First-principles data

According to r²SCAN+rVV10, PtO(SeO4) (space group I-4) has a computed minimum direct band gap of 2.10 eV.
According to r²SCAN+U+rVV10, PbMnZrO$_{5}$ (space group P3, trigonal) (remark: the magnetic order is undecided) has a largest site-resolved magnetic moment of 2.67 μB, a μ_0M_s of 0.34 T and an energy advantage of parallel spin alignment over the best alternative arrangement of 0.0 meV per magnetic atom.
According to r²SCAN, Rh3WO8 (space group Immm) (remark: the magnetic order is undecided) has a largest site-resolved magnetic moment of 0.24 μB, a μ_0M_s of 0.00 T, an absolute DOS spin polarization at E$_{F}$ of 0.00 % and an energy advantage of parallel spin alignment over the best alternative arrangement of -4 meV per magnetic atom.
According to r²SCAN, Ba$_{2}$CuCoN$_{2}$ (space group P2$_{1}$/c, monoclinic) has a D$_{calc}$ of 5.72 g/cm³, a formation energy ΔE$_{cp}$ relative to the most competing phases of 1 meV/atom, an E$_{coh}$ per atom of 4.23 eV/atom and an electronic DOS g(E$_{F}$) of 0.03 per eV per atom.
According to r²SCAN, ScFeC$_{2}$ (space group P6$_{3}$/mmc, hexagonal) has a bulk modulus of 182 GPa.
At the PBEsol+DMFT at 600 K with a fixed double counting, paramagnetic level, SrNi$_{4}$CuSi$_{3}$ (space group Cmcm, orthorhombic) (double counting: fixed, bands: pbesol, kelvin: 600) shows a DMFT gap in the paramagnetic phase of 0.0 eV, a mass enhancement m*/m from DFT+DMFT of 1.18, a Sommerfeld constant per formula unit calculated within DMFT of 10.6 mJ/(mol K²), a maximum persistent local moment μ$_{loc}$ (one Cartesian component, paramagnetic DMFT) of 0.04 μB and a highest DMFT-calculated instantaneous local moment along the quantization axis of 0.98 μB.
According to r²SCAN, HfFe4Si2 (space group Pnnm) has an atomic volume of 13.0 Å^3/atom.
At the r²SCAN+rVV10 level, BiAuSc$_{2}$O$_{6}$ (space group I4/mcm, tetragonal) shows an atomic volume of 12.3 Å^3/atom.
At the r²SCAN level, In4C (space group Pmma) shows an atomic volume of 23.4 Å^3/atom.
At the AFQMC on cohesion (with the RPA's size correction) level, ScBO$_{3}$ (space group Cmcm, orthorhombic) shows a cohesive energy from auxiliary-field quantum Monte Carlo of 6.91 eV/atom and a ratio of the correlation contribution to the total cohesive energy of 27 %.
According to r²SCAN, the (101) surface of MnIrAl (space group I4/mmm) has an E$_{surf}$ of 2.09 J/m2.
According to HSE06, Ti$_{2}$ON$_{2}$ (space group C2/c, monoclinic) has a computed bandgap energy of 2.11 eV.
At the r²SCAN+rVV10 level, Mg$_{2}$Sc$_{2}$O$_{5}$ (space group Cmcm, orthorhombic) shows a formation energy of -3.45 eV/atom.
According to r²SCAN, In$_{3}$C$_{2}$F (space group P3, trigonal) has a net magnetic moment μ of 0.00 Bohr magnetons per atom.
At the r²SCAN level, TiNi (space group R3m, rhombohedral) shows a formation energy of -0.35 eV/atom. When TiNi (phase not stated) is measured, the formation enthalpy is -66.53 kJ/mol (298 K).
At the r²SCAN level, Ba$_{3}$Mg$_{2}$In$_{3}$ (space group Cmcm, orthorhombic) (remark: the magnetic order is undecided) shows a largest site-resolved magnetic moment of 0.11 μB, a μ_0M_s of 0.03 T and an absolute DOS spin polarization at E$_{F}$ of 2 %.